crystal; system; theory; remark; result
amorphous In-Ga-O with In:Ga = 1:5; "Ga atom (bonded to 5 O; 3.54 Å from the defect) at an O vacancy holding one H (charge -1; as H on metal; the missing O was bonded to 3 Ga; nearest metals Ga at 1.4 Å, Ga at 1.9 Å, Ga at 2.0 Å, Ga at 3.2 Å and Ga at 3.5 Å)"; LAK on r2SCAN geometries; "such values missed their lab check; a learned potential made the glass; metals trap two of the electrons, and in HSE06 such forms are almost never as stable as charge +1"; quadrupole coupling C_Q of ⁷¹Ga 23.1 MHz
amorphous Ga-Zn oxide (Ga:Zn = 2:1); "Ga atom (bonded to 4 O; 3.70 Å from the defect) at interstitial H (charge -1; as H on metal; nearest metals Ga at 1.6 Å, Zn at 1.8 Å, Zn at 3.0 Å, Ga at 3.4 Å and Ga at 3.4 Å)"; LAK on r2SCAN geometries; "such values missed their lab check; a learned potential made the glass; usually not the lowest form at this charge"; quadrupole coupling C_Q of ⁷¹Ga -14.9 MHz
amorphous In-Ga-Zn oxide (In:Ga:Zn = 2:3:1); "Ga atom (bonded to 4 O; 3.54 Å from the defect) at an O vacancy with one H 3.0 Å away (charge -1; as H on metal; the missing O was bonded to 2 Ga and 1 Zn; the metals nearest to the vacant site are Zn at 1.8 Å, In at 2.0 Å, In at 2.5 Å, Ga at 3.3 Å and Ga at 3.5 Å)"; HSE06 on r2SCAN geometries; "such values missed their lab check; a learned potential made the glass; metals trap two of the electrons, and in HSE06 such forms are almost never as stable as charge +1; includes a lasting rearrangement of the glass"; quadrupole coupling C_Q of ⁷¹Ga 12.5 MHz
low-density a-InGaZnO4 (ρ = 5.24 g/cm³); "Ga atom (bonded to 4 O; 3.28 Å from the defect) at an O vacancy holding one H (charge -1; as H on metal; the missing O was bonded to 1 In, 1 Ga and 1 Zn; nearest metals Ga at 1.5 Å, Zn at 1.7 Å, In at 2.3 Å, Zn at 3.0 Å and Zn at 3.3 Å)"; HSE06 on r2SCAN geometries; "such values missed their lab check; a learned potential made the glass; it may ionize in a larger cell; metals trap two of the electrons, and in HSE06 such forms are almost never as stable as charge +1; the sign means little, as η is near 1"; quadrupole coupling C_Q of ⁷¹Ga 10.9 MHz
amorphous In-Ga oxide (In:Ga = 1:2); "Ga atom (bonded to 4 O; 2.79 Å from the defect) at an O vacancy holding two H (charge +2; as one H on metal and a hydroxyl; the missing O was bonded to 3 Ga; nearest metals Ga at 1.8 Å, Ga at 2.3 Å, Ga at 2.7 Å, Ga at 3.0 Å and Ga at 3.0 Å)"; r2SCAN; "such values missed their lab check; a learned potential made the glass"; "quadrupole coupling C_Q of ⁷¹Ga -19.5 MHz; field-gradient asymmetry η 0.81"
amorphous 1:4:1 indium-gallium-zinc oxide; "Ga atom (bonded to 5 O; 2.90 Å from the defect) at an O vacancy holding one H (charge -1; as H on metal; the missing O was bonded to 2 Ga and 1 Zn; nearest metals Zn at 1.6 Å, Ga at 1.7 Å, Ga at 1.9 Å, Ga at 3.2 Å and Ga at 3.2 Å)"; r2SCAN; "such values missed their lab check; a learned potential made the glass; metals trap two of the electrons, and in HSE06 such forms are almost never as stable as charge +1"; "quadrupole coupling C_Q of ⁷¹Ga 13.6 MHz; field-gradient asymmetry η 0.78"
amorphous Ga-Zn oxide (Ga:Zn = 5:1); Ga atom (bonded to 4 O at 1.83 to 1.90 Å) (the higher in coupling of 2 such), defect-free, quenched sample 3; r2SCAN; "such values missed their lab check; a learned potential made the glass"; "quadrupole coupling C_Q of ⁷¹Ga 19.1 MHz; field-gradient asymmetry η 0.41"
amorphous Ga-Zn-O with Ga:Zn = 1:1; Ga atom (bonded to 4 O at 1.83 to 1.85 Å), defect-free quenched configuration #5; HSE06 on r2SCAN geometries; "such values missed their lab check; a learned potential made the glass"; quadrupole coupling C_Q of ⁷¹Ga -11.6 MHz
amorphous In-Ga-Zn oxide (In:Ga:Zn = 1:3:2); "Ga atom (bonded to 4 O; 3.42 Å from the defect) at interstitial H (charge -1; as H on metal; nearest metals In at 1.9 Å, Ga at 1.9 Å, Zn at 2.0 Å, Ga at 3.1 Å and Ga at 3.3 Å)"; LAK on r2SCAN geometries; "such values missed their lab check; a learned potential made the glass; usually not the lowest form at this charge"; quadrupole coupling C_Q of ⁷¹Ga -17.1 MHz
amorphous Ga2O3; "Ga atom (bonded to 4 O; 2.66 Å from the defect) at an O vacancy (charge +2; the missing O was bonded to 3 Ga; nearest metals Ga at 2.4 Å, Ga at 2.5 Å, Ga at 2.7 Å, Ga at 3.1 Å and Ga at 3.7 Å)"; HSE06 on r2SCAN geometries; "such values missed their lab check; a learned potential made the glass; includes a lasting rearrangement of the glass"; quadrupole coupling C_Q of ⁷¹Ga -14.5 MHz
amorphous Ga-Zn oxide (Ga:Zn = 1:2); Ga atom (bonded to 4 O at 1.81 to 1.97 Å), defect-free, quenched sample 3; HSE06 on r2SCAN geometries; "such values missed their lab check; a learned potential made the glass"; quadrupole coupling C_Q of ⁷¹Ga 26.4 MHz
amorphous 1:2:1 indium-gallium-zinc oxide; "Ga atom (bonded to 4 O; 3.65 Å from the defect) at an O vacancy (charge +2; the missing O was bonded to 1 In, 1 Ga and 1 Zn; nearest metals Zn at 2.5 Å, In at 2.8 Å, Ga at 2.9 Å, Ga at 3.2 Å and Zn at 3.3 Å)"; HSE06 on r2SCAN geometries; "such values missed their lab check; a learned potential made the glass; the sign means little, as η is near 1"; quadrupole coupling C_Q of ⁷¹Ga 26.0 MHz